Computed values

A sulfur antisite on the bismuth site in In5Bi3S12 [C2/m, #12] (site 4i at 0.32 0 0.77) was studied in r2SCAN with HSE06 band edges, where its unpaired electrons (charge +1) equals 0.00, its unpaired electrons (charge 0) equals 1 and its unpaired electrons (charge -1) equals 0.00. Within r2SCAN+U, the (100) surface of Fe2MnCa3O8 [P2_1, #4] (top layer half a plane of O, then O) is found to have a filled surface states above valence top of 0.56 eV, an empty surface states below conduction bottom of 0.38 eV and a tensile surface stress averaged over directions of 0.6 N/m. Within r2SCAN meta-GGA, the (01-15) surface of CaBa2Si2O6 [R-3m, #166] (top layer BaO, then SiO2, from the bulk band edges) is found to have an ionization energy of 4.97 eV. A neutral Sn vacancy in Lu2Sn2O7 [Fd-3m] (Sn-rich) was studied in r2SCAN meta-GGA, where its unrelaxed formation energy equals 12.48 eV and its change of net moment equals 2 μB. Hf migration by the interstitial mechanism in SiC (3C, charge +4) was studied in HSE06 hybrid DFT (remark: r2SCAN's value in the smaller cell, where this and the later corrections are taken, differs from the larger cell's by 0.23 eV; this method missed its lab check), where its migration barrier (in all three dimensions) equals 2.64 eV. The (11-1) surface of ordered CuIn0.5Ga0.5TeSe [C2, #5] (top layer Se, then In, from the bulk band edges) was studied in HSE06 hybrid DFT, where its ionization energy equals 5.47 eV. A phosphorus atom occupying a silicon lattice site in BeCu2SiS4 [I-42m, #121] (in the growth that favours it most) was studied in r2SCAN with HSE06 band edges, where its formation energy with Fermi level at valence band top (charge +1) equals 1.60 eV, its formation energy with Fermi level at valence band top (charge 0) equals 2.79 eV, its formation energy with Fermi level at valence band top (charge -1) equals 4.23 eV, its formation energy with Fermi level at valence band top (charge -2) equals 6.82 eV and its formation energy with Fermi level at valence band top (charge -3) equals 9.53 eV. Within r2SCAN with HSE06 band edges, an aluminum antisite on the arsenic site in cubic AlAs (in the growth that favours it most) is found to have a formation energy with Fermi level in mid gap of 3.10 eV. Within r2SCAN meta-GGA, Sc3Ba4O10 [I4/mmm, #139] is found to have a nearest neighbours (Sc–O) of 2.08 Å and a nearest neighbours (Ba–O) of 2.66 Å. Within r2SCAN meta-GGA, the (011) surface of Ag3Sn [Imm2] (ending in Ag over Ag and Ag) is found to have a work function of 4.37 eV. Within r2SCAN+rVV10 with HSE06 band edges, a carbon atom occupying an oxygen lattice site in O'-form P2O5 (site 8d at 0.13 0.0 0.29, in the growth that favours it most) is found to have a formation energy with Fermi level at valence band top (charge +2) of 0.36 eV, a formation energy with Fermi level at valence band top (charge +1) of 0.98 eV, a formation energy with Fermi level at valence band top (charge 0) of 3.93 eV, a formation energy with Fermi level at valence band top (charge -1) of 8.39 eV and a formation energy with Fermi level at valence band top (charge -2) of 13.43 eV. Within r2SCAN meta-GGA, a random solid solution of Al0.25Mn0.75B2 [P6/mmm, #191] is found to have a mean nearest neighbour distances (Al–B) of 2.33 Å and a mean nearest neighbour distances (Mn–B) of 2.33 Å. A random solid solution of Fe0.25In0.75PO4 [Cmcm, #63] was studied in r2SCAN+U, where its mean nearest neighbour distances (Fe–O) equals 2.06 Å and its mean nearest neighbour distances (In–O) equals 2.17 Å. The (001) surface of CaSi3 [I4/mmm, #139] (top layer Ca, then 4 Si) was studied in r2SCAN meta-GGA, where its work function equals 3.24 eV. The (31-1) surface of Cu2Mn3O8 [C2/m] (ending in O over MnO2) was studied in r2SCAN+U, where its tensile surface stress averaged over directions equals 1.0 N/m. A fluorine atom occupying an oxygen lattice site in Sr6CaHfB6O18 [R-3, #148] (site 18f at 0.01 0.26 0.19) was studied in HSE06 hybrid DFT (remark: further charges may be stable), where its transition level above valence band (+1/-1) equals 4.95 eV and its transition level below conduction band (+1/-1) equals 1.51 eV. The (001) surface of Ruddlesden-Popper Mn2Sr3O7 (top layer O, then Sr) was studied in r2SCAN+U, where its tensile surface stress averaged over directions equals 1.3 N/m. The (0001) surface of Nb2Cs3Cl9 [P6_3/mmc, #194] (top layer Cs, then 3 Cl) was studied in r2SCAN+rVV10, where its moment within spheres of topmost atoms (Nb) equals 0.54 μB. Within HSE06 hybrid DFT, the (110) surface of Mg3CaSiN4 [I4_1/a, #88] (top layer N, then Ca, Ca and N, from the bulk band edges) is found to have an ionization energy of 4.48 eV. A silicon atom occupying a boron lattice site in MgBa2B6O12 [R-3, #148] was studied in HSE06 hybrid DFT, where its transition level above valence band (+1/-1) equals 4.36 eV and its transition level below conduction band (+1/-1) equals 2.84 eV. A vacancy–titanium defect pair (v_O–Ti_Zr) in monoclinic ZrO2 [P2_1/c, #14] was studied in HSE06 hybrid DFT (remark: the host may rearrange around Ti_Zr(+2)), where its binding energy (positive if they attract) (Fermi level at the host's own trapped hole's level) equals 0.30 eV. A lithium atom occupying a zinc lattice site in wurtzite-stannite ZnCu2GeS4 [Pmn2_1, #31] (in the growth that favours it most) was studied in r2SCAN with HSE06 band edges, where its formation energy with Fermi level at valence band top (charge 0) equals 0.80 eV and its formation energy with Fermi level at valence band top (charge -1) equals 0.89 eV. An antimony antisite on the indium site in ordered In0.2Al0.8Sb [Imm2, #44] was studied in HSE06 hybrid DFT (remark: further charges may be stable), where its transition level above valence band (+2/+1) equals 0.37 eV, its transition level below conduction band (+2/+1) equals 1.23 eV, its transition level above valence band (+1/0) equals 0.75 eV, its transition level below conduction band (+1/0) equals 0.85 eV, its transition level above valence band (0/-2) equals 1.58 eV and its transition level below conduction band (0/-2) equals 0.02 eV. A fluorine atom occupying an oxygen lattice site in PtO2N2 [R-3m, #166] was studied in r2SCAN+rVV10 with HSE06 band edges, where its unpaired electrons (charge +1) equals 0.00, its unpaired electrons (charge 0) equals 1 and its unpaired electrons (charge -1) equals 0.00. Within r2SCAN meta-GGA, a neutral Ca vacancy in CaZn2As2 [P-3m1] (Ca-rich) is found to have a unrelaxed formation energy of 3.87 eV and a change of net moment of 0.0 μB. A missing oxygen atom in ordered Hf0.75Ti0.25O2 [P-1, #2] (site 2i at 0.43 0.66 0.92) was studied in DD-RSH-CAM (remark: further charges may be stable), where its zero phonon line (hole capture at charge +1) equals 4.69 eV, its relaxation energy (hole capture at charge +1) equals 1.55 eV, its mean phonon energy (hole capture at charge +1) equals 45 meV, its lower bound on the Huang Rhys factor (hole capture at charge +1) equals 34.3, its classical barrier to nonradiative capture (hole capture at charge +1) equals 1.59 eV and its emission peak if radiative (hole capture at charge +1) equals 3.14 eV. Within HSE06 hybrid DFT, Ge migration by the vacancy mechanism in GaP [F-43m] (zinc-blende, on Ga's site, paired with a vacancy of Ga, charge -2) is found to have a migration barrier (in all three dimensions) of 2.44 eV and a top of the highest hop in which the guest moves of 2.44 eV. The (100) surface of CuBaSi [P2_13, #198] (top layer Cu, then Ba) was studied in r2SCAN meta-GGA, where its surface energy equals 0.77 J/m2. Within HSE06 hybrid DFT, Mg on Cu's site in La3Cu3Bi4 [I-43d] is found to have a transition level above valence band (+1/0) of 0.54 eV and a transition level below conduction band (+1/0) of 0.00 eV. Within r2SCAN+rVV10, the (102) surface of Ga4MnMgSe8 [P-4, #81] (top layer MgGa2Se3, then Se, from the bulk band edges) is found to have an electron affinity of 3.97 eV. A sulfur atom occupying a chlorine lattice site in SmSeO3Cl [Pnma, #62] was studied in r2SCAN with HSE06 band edges, where its emission width at 300 K (electron capture at charge 0) equals 0.55 eV. BiZn2O2(PO4) [Pnma] was studied in r2SCAN meta-GGA, where its volume equals 12.3 Å³/atom.